DFT results

* TaScCl<sub>8</sub> (space group P2, no. 3), strained +6.75% in shear between [010] and [100]: DFT-PBE (remark: doubtful) m<sub>h</sub>* (harmonic average over directions) 2.176 m_0
* InSc<sub>4</sub>LaN<sub>6</sub> (space group C2/m, no. 12): DFT-PBE m<sub>h</sub>* (harmonic average over directions) 0.492 m_0
* ZrSc<sub>2</sub>SrO<sub>6</sub> (space group Pmc2<sub>1</sub>, no. 26): DFT-PBEsol m<sub>h</sub>* (harmonic average over directions) 1.611 m_0
* TiSiO<sub>4</sub> (space group P2, no. 3), +1% equibiaxial strain in (010): DFT-PBE (remark: doubtful) m<sub>h</sub>* (harmonic average over directions) 2.132 m_0
* WSe<sub>3</sub> (space group P4/ncc, no. 130): DFT-PBEsol m<sub>h</sub>* (harmonic average over directions) 0.667 m_0
* BeCd<sub>3</sub>S<sub>2</sub>Se<sub>2</sub> (space group Cmm2, no. 35): PBEsol+SOC (remark: doubtful) m<sub>h</sub>* (harmonic average over directions) 0.377 m_0
* HfMg<sub>4</sub>SiO<sub>8</sub> (space group C2/m, no. 12), external pressure of 4 GPa: DFT-PBE (remark: doubtful) m<sub>h</sub>* (harmonic average over directions) 3.324 m_0
* ordered AlTa<sub>0.5</sub>Nb<sub>0.5</sub>N<sub>2</sub>O (space group P1, no. 1), +2% equibiaxial strain in (001): DFT-PBE (remark: doubtful) m<sub>h</sub>* (harmonic average over directions) 2.646 m_0
* ordered In<sub>0.75</sub>Ga<sub>0.25</sub>P (space group R3m, no. 160): DFT-PBEsol m<sub>h</sub>* (harmonic average over directions) 0.135 m_0
* InScLa<sub>2</sub>O<sub>6</sub> (space group P2<sub>1</sub>/c, no. 14): r²SCAN+SOC m<sub>h</sub>* (harmonic average over directions) 1.173 m_0
* WZrLi<sub>2</sub>O<sub>6</sub> (space group R3, no. 146): DFT (r2SCAN) m<sub>h</sub>* (harmonic average over directions) 2.270 m_0
* Al<sub>2</sub>BiLaO<sub>6</sub> (space group P4<sub>2</sub>/mcm, no. 132): DFT-PBEsol m<sub>h</sub>* (harmonic average over directions) 1.029 m_0
* ScCu3In2O6 (space group C2/m), +1.6% biaxial strain in the (001) plane: WC (remark: doubtful) m<sub>h</sub>* (harmonic average over directions) 2.848 m_0
* CaNaP (space group P-62m, no. 189): DFT (r2SCAN) m<sub>h</sub>* (harmonic average over directions) 0.534 m_0
* Al<sub>2</sub>YLaO<sub>6</sub> (space group P4/mmm, no. 123): DFT-PBE (remark: doubtful) m<sub>h</sub>* (harmonic average over directions) 0.830 m_0
* Cs2ZrWCl6 (space group P-3m1): DFT-PBE m<sub>h</sub>* (harmonic average over directions) 1.057 m_0
* HfSiC<sub>2</sub> (space group Cm, no. 8), strained +4.5% in shear between [010] and [100]: DFT-PBEsol m<sub>h</sub>* (harmonic average over directions) 1.565 m_0, strain energy E<sub>s</sub> 4.057 meV per atom, shear stress 2.244 GPa
* BiK<sub>3</sub> (space group Fm-3m, no. 225), external pressure of 2 GPa: DFT (r2SCAN) (remark: doubtful) m<sub>h</sub>* (harmonic average over directions) 0.488 m_0
* Ti<sub>2</sub>HfSr<sub>3</sub>O<sub>9</sub> (space group P4/mmm, no. 123), +2.4% [001] uniaxial strain, lateral dimensions fixed: r²SCAN+rVV10 m<sub>h</sub>* (harmonic average over directions) 1.667 m_0
* InSc<sub>2</sub>YN<sub>4</sub> (space group R3m, no. 160), +1.5% equibiaxial strain in (0001): DFT-PBE (remark: doubtful) m<sub>h</sub>* (harmonic average over directions) 0.567 m_0
* ordered Mg<sub>0.25</sub>Cd<sub>0.25</sub>Zn<sub>0.5</sub>S (space group P3m1, no. 156), -3% [0001] uniaxial strain: GLLB-SC m<sub>h</sub>* (harmonic average over directions) 0.611 m_0
* ordered Mo<sub>0.5</sub>W<sub>0.5</sub>O<sub>3</sub> (space group P4mm, no. 99): DFT (r2SCAN) (remark: doubtful) m<sub>h</sub>* (harmonic average over directions) 1.599 m_0
* ordered Ge<sub>0.5</sub>Si<sub>0.5</sub>O<sub>2</sub> (space group P321, no. 150), external pressure of 3 GPa: SCAN m<sub>h</sub>* (harmonic average over directions) 2.036 m_0
* ReSr<sub>3</sub>H<sub>7</sub> (space group P6<sub>3</sub>/mmc, no. 194), +3% [0001] uniaxial strain: RPBE m<sub>h</sub>* (harmonic average over directions) 2.414 m_0
* InGa3Se3S (space group P3m1): r²SCAN+D3(BJ) m<sub>h</sub>* (harmonic average over directions) 0.297 m_0
* B<sub>2</sub>AlAsSb<sub>2</sub> (space group P3m1, no. 156): DFT-PBE m<sub>h</sub>* (harmonic average over directions) 0.237 m_0
* B<sub>3</sub>PSb<sub>2</sub> (space group P3m1, no. 156), -1% equibiaxial strain in (0001): DFT (LDA) m<sub>h</sub>* (harmonic average over directions) 0.246 m_0
* Li4Br3Cl (space group Pm-3m), +1.12% shear strain between [001] and [110]: DFT (r2SCAN) m<sub>h</sub>* (harmonic average over directions) 1.019 m_0, strain energy E<sub>s</sub> 0.202 meV per atom, shear stress 0.245 GPa
* 15R-ZnS: BLYP m<sub>h</sub>* (harmonic average over directions) 0.388 m_0 [experiment: ZnS (phase not stated): hole mass 0.58 m_e (300 K, zincblende and wurtzite not distinguished)]
* tetragonal TiPbO<sub>3</sub> (space group P4mm, no. 99), +3% [110] uniaxial strain: DFT-PBE m<sub>h</sub>* (harmonic average over directions) 0.591 m_0, strain energy E<sub>s</sub> 6.195 meV per atom, tension-positive uniaxial stress 4.622 GPa
* GeSi<sub>2</sub>O<sub>6</sub> (space group C222, no. 21): rSCAN (remark: doubtful) m<sub>h</sub>* (harmonic average over directions) 2.806 m_0
* AlYN<sub>2</sub> (space group P3m1, no. 156): DFT-PBEsol m<sub>h</sub>* (harmonic average over directions) 1.637 m_0, G<sub>VRH</sub> 40.48 GPa, E<sub>VRH</sub> 110.8 GPa, C<sub>11</sub> 204.7 GPa, C<sub>12</sub> 90.86 GPa